Calculated properties

With r²SCAN, we obtain for orthorhombic RbPO3 (rubidium polyphosphate) (space group Cmcm, orthorhombic) a D_calc of 2.91 g cm⁻³, a formation energy with respect to competing phases of 67 meV atom⁻¹ and a cohesive energy of 4.91 eV/atom.
With a study of an altermagnet's splitting in HSE06 (with r2SCAN+U+rVV10's k-mesh correction), we obtain for KMnCl3 (space group Pnma) an average altermagnetic spin splitting (HSE06) of 0.005 eV.
With r2SCANh, we obtain for hexagonal NaCaP (space group P-62m, hexagonal) a V/N of 22.6 Å3/atom.
With r²SCAN, we obtain for monoclinic NaZr2TiF11 (space group C2/m, monoclinic) a ΔE_f of -3.75 eV/atom.
With r2SCAN+rVV10, we obtain for monoclinic Ba2BiTaN2 (space group P21/m, monoclinic) (spin polarization neglected) a V/N of 26.4 Å3/atom.
Calculations on rhombohedral RbCoGe2O6 (space group R3, rhombohedral) with r2SCAN+rVV10 yield a total magnetic moment per atom of 0.00 μB per atom.
With r2SCAN+rVV10, we obtain for tetragonal Na2AgTaS4 (space group I-42m, tetragonal) a ΔE_f of -1.01 eV/atom.
Calculations on triclinic C2NS5Cl (space group P1, triclinic) with HSE06 yield a calculated bandgap energy of 1.62 eV.